r2SCAN+rVV10 run on free-standing (101) slab of tetragonal (P42/nmc) HfO2 with 5 cation layers, 1 adsorbed NH3 per face per 45 Å² surface unit cell, indices based on a 3.6 × 3.6 × 5.2 Å unit cell (remark: not checked against measurements; it may have no barrier to the lower form; only metastable) finished: average bond length d_avg of surface O coordinated to 4 metal atoms = 2.21 angstrom, average Bader charge of 4-fold coordinated surface O = -1.34 e
r2SCAN+rVV10 run on free-standing (110) slab of tetragonal (P42/nmc) Hf0.5Zr0.5O2 with 6 cation layers, indexed with a = 3.6 Å, b = 3.6 Å, c = 5.2 Å, Hf and Zr on alternating planes, each surface with 2 added O in peroxide form per 26 Å² (remark: not checked against measurements; it may have no barrier to the lower form; only metastable) finished: average bond length d_avg of surface O coordinated to 4 metal atoms = 2.19 angstrom, average Bader charge of 4-fold coordinated surface O = -1.35 e, mean bond length of peroxide O bound to 1 cation (at the surface) = 1.96 Å, mean Bader charge of peroxide O bound to 1 cation (at the surface) = -0.59 e, mean bond length of peroxide O bound to 2 cations (at the surface) = 2.14 Å, mean Bader charge of peroxide O bound to 2 cations (at the surface) = -0.65 e
r2SCAN+rVV10 run on isolated slab with 5 metal-atom layers built from bulk P21/c ZrO2 in the (111) orientation, NH3 coverage of 1 per 49 Å² on each side (remark: not checked against measurements) finished: average bond length d_avg of surface O coordinated to 4 metal atoms = 2.22 angstrom, average Bader charge of 4-fold coordinated surface O = -1.35 e